Simulation summary

InGaZnO₄ quenched into the amorphous state at 270 K ps⁻¹, O atom (bonded to 1 Ga and 3 Zn; 3.18 Å from the defect) at an O vacancy (charge +2; the missing O was bonded to 1 In, 1 Ga and 2 Zn; nearest metals In at 2.4 Å, Zn at 2.4 Å, Ga at 2.6 Å, Zn at 3.0 Å and Zn at 3.2 Å) | r²SCAN (remark: not checked against measurements; a learned potential made the glass; without the cell's charged background, about 0.2 eV higher per unit of positive charge; with the core hole its sign may differ) | initial-state O 1s binding-energy shift (relative to its element's mean in the defect-free film): -0.34 eV | initial-state O 1s binding-energy shift (relative to the same atom without the defect): -0.06 eV
alpha-quartz SiO2 [P3221], F on O's site next to a vacancy of Si, charge -1, C1 symmetry, atom: the defect's F, with 1 Si as neighbours | r²SCAN | on-site force constant (stiffest axis, with all other atoms held): 39.0 eV/Å² | on-site force constant (middle axis, with all other atoms held): 3.39 eV/Å² | on-site force constant (softest axis, with all other atoms held): 3.22 eV/Å²